Simulation summary

Crystal	System	Theory	Remark	Result
RhCl(PF3)2·(CH3)2NNH2 adduct preceding gas-phase protolysis to Rh(CH3N(CH3)NH)(PF3)2 and HCl	singlet state	ωB97X-D3(BJ)	-	ΔS(298 K, 1 bar) relative to separated reactants -185.4 J/(mol K); q_Hirshfeld (first reactant fragment) -0.25 e
In–P bond cleavage in In(OH)2(H2O)-PH2 (a cluster model of InP) by OH⁻ in aqueous solution	microsolvated by 3 additional H2O, c(etchant) = 1 mol/L, bond hydrolysis	DLPNO-CCSD(T)/CBS//B3LYP-D4 plus ωB97M-V/SMD solvation	this method missed its lab check; includes the metal's uptake of water; the metal may hold too few waters	Gibbs energy of the first transition state relative to the separated reactants, In-P breaks, 25 °C 70.1 kJ/mol; Gibbs energy of the intermediate relative to the separated reactants, with the bond broken and no new group other than water on the metal, 25 °C 55.2 kJ/mol
amorphous In-Zn oxide (In:Zn = 1:2)	O atom (bonded to 2 In and 2 Zn; 3.35 Å from the defect) at interstitial H (charge +1; as a hydroxyl; nearest metals Zn at 2.3 Å, Zn at 2.4 Å, Zn at 2.6 Å, Zn at 2.6 Å and Zn at 2.6 Å)	LAK on r²SCAN geometries	such values missed their lab check; a learned potential made the glass	¹⁷O NMR quadrupolar coupling parameter C_Q 2.30 MHz
baddeleyite-type HfO2	tin-for-hafnium substitution adjacent to copper at an interstitial site, charge +2, spin 1/2, about C1 symmetry, nucleus: Hf with 7 O at 2.05 to 2.21 Å, 2.96 Å from the atom with the most spin	DD-PBE0 on HSE06 geometries	-	net unpaired spin inside the atomic Voronoi polyhedron -0.002 electrons
reaction Pt(CH2CHCH2)2* + H* → Pt(CH2CHCH2)* + CH3CHCH2* on Si-terminated PtSi(011) (axes b < a < c) precovered with 2.5 H per nm²	supercell area of 1.58 nm²	harmonic transition-state theory on RPBE//rev-vdW-DF2	the barrier may be too low, as DFT didn't follow the whole path; DFT didn't follow the whole path; may be too fast, as any rise to the separated fragments isn't counted	log10 k_fwd (s⁻¹ per site, unit coverages) at 200 °C -5.8; log10 k_fwd (s⁻¹ per site, unit coverages) at 300 °C -2.5; log10 k_fwd (s⁻¹ per site, unit coverages) at 400 °C -0.1
interstitial Ir in amorphous Y2Si2O7	+1 charge state, average over supercells	r²SCAN+rVV10 on r²SCAN geometries	not checked against measurements; a learned potential made the glass; a lower path may be missing	diffusion barrier for 10 Å of travel starting at the global-minimum site 3.14 eV
a-In-Ga-O (cation ratio In:Ga = 1:5)	O atom (bonded to 3 Ga at 1.85 to 1.90 Å), pristine structure from quench run 5	r²SCAN	such values missed their lab check; a learned potential made the glass	¹⁷O NMR quadrupolar coupling parameter C_Q 4.10 MHz; quadrupole asymmetry parameter η 0.51
N2 on the Al/Cu-terminated (101) facet of the θ phase of CuAl2	-	r²SCAN+rVV10//rev-vdW-DF2	the same calculation in rev-vdW-DF2 missed its lab check	Ead (negative = bound) -0.08 eV; formation energy w.r.t. NH3(g) + H2(g) 1.90 eV